crystal & system & method & remark & (+/-) defect level below the bottom of the conduction band [eV] \\
\hline
N on O's site in amorphous InGaZnO4 of low density (5.53 g/cm³) & at an O site originally bonded to Ga at 1.88 Å, Zn at 1.96 Å, Zn at 2.03 Å, Zn at 2.12 Å & r²SCAN & a learned potential made the glass; not checked against measurements, and a related check on crystals missed; the RPA puts such levels lower in energy; one site in one model; includes a lasting rearrangement of the glass & 0.53 \\